Simulation summary

According to G₀W₀@r²SCAN, HoKO2 [R-3m] (remark: 4f levels left out) has a lowest direct r2SCAN+G0W0 bandgap of 6.42 eV and an Eg,dir − Eg (G0W0 on r2SCAN) of 0.00 eV.
Experiment gives MgTiO3 (R-3) a band gap of 3.7 eV (298 K). At the G₀W₀@r²SCAN level, ilmenite-type magnesium titanate (start: r²SCAN) shows a lowest direct r2SCAN+G0W0 bandgap of 5.94 eV and an Eg,dir − Eg (G0W0 on r2SCAN) of 0.02 eV.